Computed values

La2Pd6In (space group P-3m1) | LDA+U | calculated VBM–CBM gap: 0.0 eV
Co9InSn2 (space group P-3m1), on the lattice of Co9AuSn2 | DFT (r2SCAN) | calculated VBM–CBM gap: 0.0 eV
diindium trioxide (space group Cmc2_1, no. 36), +3% (001) biaxial strain, out-of-plane dimension fixed | hybrid DFT (HSE06) | calculated VBM–CBM gap: 2.4 eV [experimental value: unstrained In2O3 (cubic bixbyite, Ia-3): optical gap 3.75 eV]
Sn3C2 (space group I-4m2) | DFT (LDA) | calculated VBM–CBM gap: 0.0 eV
indium(II) selenide (space group P4_12_12, no. 92) | DD-RSH-CAM | calculated VBM–CBM gap: 2.5 eV [experimental value: InSe (phase not stated): band gap 1.2 eV]
hafnium(IV) sulfide (space group R-3m, no. 166) | DFT (LDA) | calculated VBM–CBM gap: 1.0 eV [experimental value: HfS2 (phase not stated): band gap 1.96 eV (single crystal, 298 K, indirect, E perpendicular to c, optical transmission)]
epsilon-FeSi (space group P213), -1.5% biaxial strain in the (110) plane | mBJ | calculated VBM–CBM gap: 0.3 eV [experimental value: unstrained FeSi (B20 (ε), P213): band gap 0.05 eV]
C6H5BrN2 (space group P-1) | HSE06+D3 | calculated VBM–CBM gap: 3.0 eV